First-principles data

## amorphous In-Ga-O with In:Ga = 1:5, 60 Ga atoms, defect-free, melt-quenched sample 3
r2SCAN results
remark: not checked against measurements; a learned potential made the glass
standard deviation over atoms of the initial-state Ga 1s shift: 0.26 eV
lowest initial-state Ga 1s binding-energy shift (relative to their mean): -0.65 eV
highest initial-state Ga 1s binding-energy shift (relative to their mean): 0.69 eV